Task: estimate the DD-PBE0 on r²SCAN geometries result for an isolated Ni atom dissolved in sp²-bonded a-BN (lowest-energy site per supercell, averaged over supercells) (remark: not checked against measurements; the glass is a bond-switching model).
Answer: trap level Et − Ev (+2/+1) 1.19 eV and trap level Et − Ev (+1/0) 2.66 eV

Task: estimate the PBEsol ΔSCF on r²SCAN+rVV10 geometries result for an N atom (in C8H24N4Ta; bonded to 2 C and Ta; one of 4 alike) of the adsorbed product of the step O-H* + Ta(NMe2)5 → O-Ta(NMe2)4* + HNMe2 on anatase TiO2(001) hydroxylated to 4.7 terminal OH groups/nm² (θ = 0.78 nm⁻²) (remark: its lab check passed, but had no case like this; the real surface's full reconstruction is left out; the product may have lower forms).
Answer: BE(N 1s) relative to E_vac of the surface prior to adsorption (single-line experimental calibration) 403.82 eV